DFT results

- Zr2GaGe [P21/m, No. 11]: r²SCAN mean Bader basin volume (Zr) 16.0 Å³, mean Bader basin volume (Ga) 20.9 Å³, mean Bader basin volume (Ge) 22.8 Å³
- tri-α-PbO2-type zinc tantalate: r²SCAN mean Bader basin volume (Zn) 9.0 Å³, mean Bader basin volume (Ta) 9.0 Å³, mean Bader basin volume (O) 12.5 Å³
- La6ZnIn5 [Cmmm, No. 65]: r²SCAN mean Bader basin volume (La) 26.4 Å³, mean Bader basin volume (Zn) 28.5 Å³, mean Bader basin volume (In) 35.7 Å³
- AuGa5Te8 [C2, No. 5]: r2SCAN+rVV10 mean Bader basin volume (Au) 28.5 Å³, mean Bader basin volume (Ga) 18.3 Å³, mean Bader basin volume (Te) 38.3 Å³
- LuHPo [P-6m2, No. 187]: r²SCAN mean Bader basin volume (Lu) 14.9 Å³, mean Bader basin volume (H) 8.5 Å³, mean Bader basin volume (Po) 35.5 Å³
- Be4B [P4/nmm]: r²SCAN mean Bader basin volume (Be) 3.4 Å³, mean Bader basin volume (B) 25.8 Å³
- CaInSb [Cmcm, No. 63]: r2SCAN+rVV10 mean Bader basin volume (Ca) 15.6 Å³, mean Bader basin volume (In) 29.3 Å³, mean Bader basin volume (Sb) 47.2 Å³
- Mg2IrIn [P4/mmm, No. 123]: r²SCAN mean Bader basin volume (Mg) 5.8 Å³, mean Bader basin volume (Ir) 31.1 Å³, mean Bader basin volume (In) 30.7 Å³
- Ba2ZnZrS5 [Cmc21, No. 36]: r2SCAN+rVV10 mean Bader basin volume (Ba) 25.4 Å³, mean Bader basin volume (Zn) 13.4 Å³, mean Bader basin volume (Zr) 12.8 Å³, mean Bader basin volume (S) 29.1 Å³
- VSiTe [P4/nmm, No. 129]: r2SCAN+rVV10 mean Bader basin volume (V) 10.9 Å³, mean Bader basin volume (Si) 15.3 Å³, mean Bader basin volume (Te) 31.5 Å³
- KCu2VS4 [Ama2, No. 40]: r²SCAN mean Bader basin volume (K) 22.8 Å³, mean Bader basin volume (Cu) 13.3 Å³, mean Bader basin volume (V) 9.3 Å³, mean Bader basin volume (S) 29.6 Å³
- Ba3CaAu [Pm-3m, No. 221]: r²SCAN mean Bader basin volume (Ba) 43.1 Å³, mean Bader basin volume (Ca) 91.9 Å³, mean Bader basin volume (Au) 48.1 Å³
- pyrochlore indium disilicate: r²SCAN mean Bader basin volume (In) 10.9 Å³, mean Bader basin volume (Si) 2.6 Å³, mean Bader basin volume (O) 11.1 Å³
- Tb4Co3Ga16 [P4/mmm, No. 123]: r²SCAN mean Bader basin volume (Tb) 16.5 Å³, mean Bader basin volume (Co) 14.3 Å³, mean Bader basin volume (Ga) 17.8 Å³
- Mn3Fe3Ge2 [P-6m2, No. 187]: r²SCAN mean Bader basin volume (Mn) 11.6 Å³, mean Bader basin volume (Fe) 12.1 Å³, mean Bader basin volume (Ge) 16.5 Å³
- Gd5Si3 [P63/mcm, No. 193]: r²SCAN mean Bader basin volume (Gd) 21.1 Å³, mean Bader basin volume (Si) 33.0 Å³
- Y6Si2AsTe3 [C2/m]: r2SCAN+rVV10 mean Bader basin volume (Y) 16.4 Å³, mean Bader basin volume (Si) 35.3 Å³, mean Bader basin volume (As) 34.5 Å³, mean Bader basin volume (Te) 40.3 Å³
- NiCu [P-3m1, No. 164]: r²SCAN mean Bader basin volume (Ni) 10.9 Å³, mean Bader basin volume (Cu) 11.1 Å³
- YIr3Cu2 [P6/mmm, No. 191]: r²SCAN mean Bader basin volume (Y) 14.7 Å³, mean Bader basin volume (Ir) 19.5 Å³, mean Bader basin volume (Cu) 11.6 Å³
- Cs2LiLaAt6 [Fm-3m, No. 225]: r2SCAN+rVV10 mean Bader basin volume (Cs) 45.6 Å³, mean Bader basin volume (Li) 4.1 Å³, mean Bader basin volume (La) 23.3 Å³, mean Bader basin volume (At) 59.6 Å³
- IrTeSe [P3m1]: r2SCAN+rVV10 mean Bader basin volume (Ir) 18.9 Å³, mean Bader basin volume (Te) 25.1 Å³, mean Bader basin volume (Se) 22.0 Å³
- CaZr3N4 [P63/mmc, No. 194]: r²SCAN mean Bader basin volume (Ca) 11.9 Å³, mean Bader basin volume (Zr) 11.3 Å³, mean Bader basin volume (N) 13.8 Å³
- Sc3Au4Al7 [C2/m, No. 12]: r²SCAN mean Bader basin volume (Sc) 12.0 Å³, mean Bader basin volume (Au) 34.2 Å³, mean Bader basin volume (Al) 10.8 Å³
- AgSn3Cl7 [P21, No. 4]: r2SCAN+rVV10 mean Bader basin volume (Ag) 19.6 Å³, mean Bader basin volume (Sn) 26.0 Å³, mean Bader basin volume (Cl) 30.2 Å³
- NpCr2Si2 [I4/mmm, No. 139]: r²SCAN mean Bader basin volume (Np) 20.7 Å³, mean Bader basin volume (Cr) 12.9 Å³, mean Bader basin volume (Si) 19.1 Å³
- TlMn2InBr8 [C2/m, No. 12]: r2SCAN+U+rVV10 mean Bader basin volume (Tl) 34.2 Å³, mean Bader basin volume (Mn) 15.2 Å³, mean Bader basin volume (In) 15.2 Å³, mean Bader basin volume (Br) 37.0 Å³
- ScRh2 [Fd-3m, No. 227]: r²SCAN mean Bader basin volume (Sc) 11.1 Å³, mean Bader basin volume (Rh) 18.7 Å³
- BaZn2InSn [P4/nmm]: r²SCAN mean Bader basin volume (Ba) 27.6 Å³, mean Bader basin volume (Zn) 20.2 Å³, mean Bader basin volume (In) 27.8 Å³, mean Bader basin volume (Sn) 31.0 Å³
- Rh2InSi [Pmmn, No. 59]: r²SCAN mean Bader basin volume (Rh) 18.8 Å³, mean Bader basin volume (In) 18.4 Å³, mean Bader basin volume (Si) 9.8 Å³
- NiTcO5 [C2/c, No. 15]: r2SCAN+U mean Bader basin volume (Ni) 8.6 Å³, mean Bader basin volume (Tc) 11.0 Å³, mean Bader basin volume (O) 16.2 Å³
- Ra2HfS4 [I4/mmm, No. 139]: r2SCAN+rVV10 mean Bader basin volume (Ra) 31.3 Å³, mean Bader basin volume (Hf) 11.8 Å³, mean Bader basin volume (S) 31.1 Å³
- RbBiMgSe3 [P21/m]: r2SCAN+rVV10 mean Bader basin volume (Rb) 28.8 Å³, mean Bader basin volume (Bi) 24.3 Å³, mean Bader basin volume (Mg) 6.5 Å³, mean Bader basin volume (Se) 41.0 Å³